Calculated properties

At the r2SCAN+SOC level, Au substituting for Pt (next to 1 Al, 7 Pt and 4 Zn) in Pt5Zn2Al in Pbam (1 in 20) shows a N(E) within ~0.4 eV of E$_{F}$ of 0.319 states/eV per atom.